Simulation summary

Within r2SCAN meta-GGA, Os_In in cubic diindium trioxide (on the In site with 6 O neighbours at a mean 2.18 Å, net spin 3 μB at charge +2 and 2 μB at charge +1) (remark: the host also self-traps holes; from an extrapolated curve; such barriers missed their lab check, and real ones can be far lower) is found to have a Marcus barrier for hole capture in charge state +1 of 0.38 eV. Within r2SCAN-D4//ωB97X-D3(BJ), the gas-phase dissociation CoCp(PF3) → CoCp + PF3 (remark: not checked against measurements) is found to have a bond dissociation energy (BDE) at 0 K of 2.31 eV. Within r2SCAN+rVV10, a surface Mo atom (bonded to H and 10 Mo; level with the adsorbate-free surface's top heavy atom) beside reacted W(NtBu)2(NMe2)2 (split into C10H24N3W (on Mo) and C2H6N (on Mo)) on clean (110) surface of molybdenum (coverage 0.65 per nm²) (remark: other products may be lower) is found to have a Mo–H bond length of 2.14 Å, a smallest bonded Mo–Mo distance of 2.66 Å and a maximum bond distance r_max(Mo–Mo) of 3.16 Å. Within r2SCAN meta-GGA, an O atom (bonded to 4 In; 3.29 Å from the defect) at an O vacancy (charge 0; the missing O was bonded to 4 In; nearest metals In at 1.5 Å, In at 2.2 Å, In at 2.2 Å, In at 2.5 Å and In at 3.7 Å) in amorphous In-Ga oxide (In:Ga = 3:1) (remark: such values missed their lab check; a learned potential made the glass) is found to have a ¹⁷O quadrupolar coupling constant C_Q of -2.15 MHz and a η (EFG) of 0.76. the reaction Ru(EtCp)2(g) + 1/2 [Al(N(CH3)2)3]2(g) → RuAl(s) + 2 cyclo[C(CHCH3)CHCHCHCH](g) + 3 CH3NCH2(g) + 5/2 H2(g) was studied in ωB97M-V with measured sublimation enthalpies and rev-vdW-DF2's formation energy of the solid (remark: this method missed its lab check), where its reaction enthalpy at 298 K equals 6.60 eV. An O atom (bonded to 2 In and 1 Ga; 2.74 Å from the defect) at an O vacancy with one H 3.1 Å away (charge -1; as H on metal; the missing O was bonded to 1 Ga and 2 Zn; the metals nearest to the vacant site are Zn at 1.6 Å, Ga at 1.6 Å, Zn at 2.2 Å, Zn at 2.6 Å and In at 3.3 Å) in non-crystalline In–Ga–Zn oxide with [In]:[Ga]:[Zn] = 2:1:1 was studied in HSE06 on r2SCAN geometries (remark: such values missed their lab check; a learned potential made the glass; the structure isn't a minimum in HSE06; it may ionize in a larger cell; metals trap two of the electrons, and in HSE06 such forms are almost never as stable as charge +1), where its ¹⁷O quadrupolar coupling constant C_Q equals 6.48 MHz. Within PBEsol ΔSCF on r2SCAN+rVV10 geometries, an F atom (bonded to Hf, and to Ti of the surface; one of 3 alike) of intact adsorbed HfF4 on hydroxylated anatase TiO2(001) surface (4.7 terminal OH/nm²) (coverage 0.78 per nm²) (remark: its lab check passed, but had no case like this; the real surface's full reconstruction is left out) is found to have a BE(F 1s) relative to E_vac of the surface prior to adsorption (single-line experimental calibration) of 690.31 eV. Within r2SCAN+rVV10, a single Sb adatom on monolayer MoTe2 (unreacted with the surface) (remark: this method missed its lab check) is found to have an energy released on adsorbing a free atom from vacuum (positive if exothermic) of 0.40 eV. Within r2SCAN meta-GGA, a Ga atom (bonded to 5 O; 3.95 Å from the defect) at interstitial H (charge -1; as H on metal; nearest metals In at 1.8 Å, In at 2.0 Å, In at 3.0 Å, In at 3.4 Å and Ga at 3.5 Å) in amorphous In-Ga oxide (In:Ga = 2:1) (remark: not checked against measurements; a learned potential made the glass; usually not the lowest form at this charge; includes a lasting rearrangement of the glass; without the cell's charged background, about 0.2 eV higher per unit of positive charge; with the core hole its sign may differ) is found to have an initial-state Ga 1s core-level shift (CLS) from the mean Ga binding energy in the defect-free film of -0.25 eV and an initial-state chemical shift of the Ga 1s XPS binding energy from the same atom's defect-free value of -0.11 eV. SiH2Cl2 on Si-terminated NiSi2(111) with a preadsorbed CH2CHCH2 density of 5.2 × 10¹⁴ cm⁻² (1.15 nm² cell) was studied in rev-vdW-DF2 (remark: the surface itself rearranges; the layer has a lower arrangement that the search missed; the search may have missed a lower arrangement of the layer), where its d(Cl–Si) in the adsorbate equals 2.06 Å and its d(Si–H) in the adsorbate equals 1.48 Å. Within PBE0-D3(BJ)/SMD//B3LYP-D4, the aqueous cleavage of the Si-H bond of Si(CH3)3-H (a cluster model of hydrogen-rich SiC or SiCO) by water (3 further explicit waters, in pure water, direct path with no adduct) (remark: this method missed its lab check; the change with temperature is unreliable) is found to have a log10 of the reaction rate per bond in 1/s from the Eyring equation for pure water at 80 °C of -11.9 and a log10 of the reaction rate per bond in 1/s from the Eyring equation for pure water at 160 °C of -8.4. Within DD-r2SCAN + one-dimensional multiphonon theory with HSE06 coupling, the (V_O–V_O) defect complex in ordered Hf0.5Zr0.5O2 (space group Pc) (on the O site with 2 Hf + 1 Zr neighbours at a mean 2.11 Å and the O site with 2 Hf + 2 Zr neighbours at a mean 2.19 Å, net spin 0 μB at charge +2 and 1 μB at charge +1) (remark: a lower electronic state was found; from an extrapolated curve; such values missed their lab check badly, and real capture can be far faster) is found to have a direct NMP electron capture cross section, 300 K, charge state +2 of 1.2e-15 cm². Within RPBE on r2SCAN geometries, Cr migration by the vacancy mechanism in ScAl (space group Pm-3m) (on Sc's site, paired with a vacancy of Sc) (remark: not checked against measurements; the whole cell distorts, so it may depend on the cell's size; an upper bound; activation energies built on it missed their lab check) is found to have an activation energy for migration in three dimensions of 1.40 eV and an E_saddle,max (solute hops) − E_min (solute–vacancy pair) of 1.32 eV. the first intermediate in the aqueous cleavage of the Ge-N bond of GeF3-NH2 (a cluster model of the oxidised surface of a nitride of Ge) by HF with H3O⁺ (3 further explicit waters, etchant at 1 mol/L, its parts already together, associative path; at this point: adduct) was studied in B3LYP-D4/C-PCM, where its Ge–N(leaving group) distance equals 1.843 Å. the metathesis reaction WO2Cl2 + BBr3 → WO2BrCl + BBr2Cl in the gas phase was studied in transition-state theory with Eckart tunneling on r2SCAN-D4//ωB97X-D3(BJ) (remark: not checked against measurements), where its log₁₀[k∞(100 °C)/(cm³ molec⁻¹ s⁻¹)] equals -20.5, its log₁₀[k∞(200 °C)/(cm³ molec⁻¹ s⁻¹)] equals -19.5, its log₁₀[k∞(300 °C)/(cm³ molec⁻¹ s⁻¹)] equals -18.7 and its log₁₀[k∞(400 °C)/(cm³ molec⁻¹ s⁻¹)] equals -18.2. Within RPBE, Ti2AlC (space group P6_3/mmc) (MAX-phase structure, in shear on (10-10) along [-12-10], other stresses relaxed) (remark: the same calculation in r2SCAN missed its lab check) is found to have a theoretical shear strength at the first true-stress peak of 17.7 GPa.